| crystal | case | method | remark | result |
|---|---|---|---|---|
| F on the O site of o-Hf0.5Zr0.5O2 sandwiched between TiN(111) electrodes having 5.6 more O per nm² | 2.0 Å from the electrode's outer plane at interface 1, at a site bonded to 2 Hf + 3 Ti, 6.3×10¹³ per cm² | DFT-PBEsol | one site in one model; the defect moves or rebonds away from this site | number of Bader electrons that the electrode gains from the defect 0.35; Bader charge of the F atom -0.83 e |
| Ti_Al point defect in a-Al2O3 sandwiched by Mo(110) contacts | 2.6 Å from the electrode's outer plane at interface 1, at a site bonded to 4 O, 8.9×10¹³ per cm² | DFT-HSE06 | one site in one model | number of Bader electrons that the electrode gains from the defect 0.34; Bader charge of the Ti atom 2.12 e |
| extra N atom at an interstitial site in a stack of monoclinic HfO2(001) between TiN(111) electrodes | 1.4 Å from the electrode's outer plane at interface 1, 6.3×10¹³ per cm² | DFT-PBEsol | one site in one model | number of Bader electrons that the electrode gains from the defect -0.70; Bader charge of the N atom -1.75 e |
| La on Zr's site in a stack of monoclinic ZrO2(010) between TiN(001) electrodes with 5.5 more O per nm² | 2.8 Å from the electrode's outer plane at interface 1, at a site bonded to 7 O, 9.2×10¹³ per cm² | DFT-PBEsol | one site in one model | number of Bader electrons that the electrode gains from the defect -0.20; Bader charge of the La atom 2.08 e |